CuAsSe2, (100) surface slab, ca. 8 Å thick, in the ordered crystal's own setting by PBEsol -> conduction band minimum below the vacuum level 4.55 eV
AlPt7 (space group Fm-3m, #225), V_Pt^{0} defect (next to 2 Al and 10 Pt), 32-atom host supercell by rSCAN -> average DOS within approximately ±0.4 eV of the Fermi level 0.929 states/eV per atom
AgNaC2N2 (space group R-3m, #166), Cd_Ag defect, 1 of 4 replaced by r2SCAN -> a-axis length 3.553 angstrom, lattice parameter c 27.50 angstrom, average bond length at the dopant site (2 nearest neighbors) 2.054 angstrom, relative change in volume per atom -2.999 %
TiSrO3 (space group Imma, #74), Ta_Ti defect, 1 of 6 replaced by HSE06 -> theoretical largest gap near E_F 3.540 eV, theoretical electronic gap between occupied and empty levels 0.000 eV [experimental value: undoped TiSrO3 (cubic perovskite, Pm-3m): band gap = 3.25 eV]
HgCdZnO3 (space group C2/m, #12) by r2SCAN -> Θ_D (elastic) 247.6 K
LaZnAl (space group Imm2), (100) surface, 6.9 Å film by r2SCAN -> average DOS within approximately ±0.2 eV of the Fermi level 0.779 states/eV per atom
Bi3Te2S (space group P-3m1), W substituting for Bi (next to 3 S), 16.7% W by PBEsol (remark: doubtful: the moment doesn't fit the electron count, so bands are partly filled on this k-mesh) -> net spin magnetisation per cell 1.269 μB, largest on-site spin moment 1.546 μB
LaScTl2Se4 (space group P2/m), neutral La-on-Tl antisite (site 1 of 2), 32-atom cell by r2SCAN -> mean outward relaxation of the nearest neighbours around the defect -0.236 angstrom, largest displacement of a host atom 0.360 angstrom
CsCl-type AlIr, Rh_Ir defect, 1 of 16 replaced by mBEEF -> ΔE_sub -0.44 eV
GaCa4P (space group P4/mmm, #123), Ga_P^{0} defect, 24-atom host supercell by r2SCAN -> mean outward relaxation of the nearest neighbours around the defect 0.009 angstrom, largest displacement of a host atom 0.019 angstrom
L12 SnPd3 (space group Pm-3m, #221), Ca_Sn defect, 1 of 8 replaced by r2SCAN -> a-axis length 4.019 angstrom, average bond length at the dopant site (12 nearest neighbors) 2.898 angstrom, relative change in volume per atom 0.829 %
ordered Hf0.6Zr0.4N (space group Cm, #8), V_Zr^{0} defect (site 1 of 2), 30-atom host supercell by r²SCAN+SOC -> average DOS within approximately ±0.4 eV of the Fermi level 0.290 states/eV per atom
SnN2 (space group Pa-3), neutral N vacancy, 24-atom cell, Sn-rich by SOGGA (remark: doubtful: it includes the strain energy of another functional's geometry) -> defect formation energy 1.42 eV
LiC2HO2(010) (space group P-1, #2), 4.7 Å thick layer by HSE12 -> conduction band minimum below the vacuum level 2.40 eV
HgCd4S4Se(010) (space group Imm2, #44), 8.3 Å thick layer by PBEsol -> specific surface energy 0.36 J m⁻²
PdRh5Se8 (space group I-4m2, #119) by PBEsol -> average DOS within approximately ±0.4 eV of the Fermi level 0.530 states/eV per atom
monazite-type SrSeO4, Sc_Sr defect, 1 of 4 replaced by LAK -> net spin magnetisation per cell 1 μB, largest on-site spin moment 0.327 μB
ordered PbS0.25Se0.75 (space group Pmm2, #25), Cu_i^{0} defect, 32-atom cell, chemical potentials of the pure elements by HSE06 (remark: doubtful: it includes the strain energy of another functional's geometry) -> defect formation energy 1.20 eV
hexagonal Ta2N (space group P-31m, #162), Sc_Ta defect, 1 of 18 replaced by HSE06 (remark: doubtful: it includes the strain energy of another functional's geometry) -> ΔE_sub -0.76 eV
monoclinic ZrO2, Na_Zr defect, 1 of 8 replaced by r²SCAN+rVV10 -> ΔE_sub 12.24 eV
GaAlTa4Hf6C4 (space group Cm, #8) by PBEsol -> average DOS within approximately ±0.4 eV of the Fermi level 0.568 states/eV per atom, enthalpy of mixing ΔH_mix from the P3m1 end members Hf3Ta2AlC2 and Hf3Ta2GaC2 2.332 meV per atom
Co4Al3Ga5 (space group P-43m) by WC (remark: doubtful: it includes the strain energy of another functional's geometry) -> ΔE_f -0.23 eV per atom
Li8Rh4Al3Ga (space group P-43m) by r2SCAN -> atomic volume 13.2 Å³ per atom
CuNiYSi2 (space group I-4m2, #119), Cu_i^{0} defect, 25-atom host supercell by LDA -> average DOS within approximately ±0.4 eV of the Fermi level 0.377 states/eV per atom